At the r2SCAN level, the (010) surface of La2PtGa (P21/m) (8.6 Å film) shows a surface energy γ of 0.95 J/m2.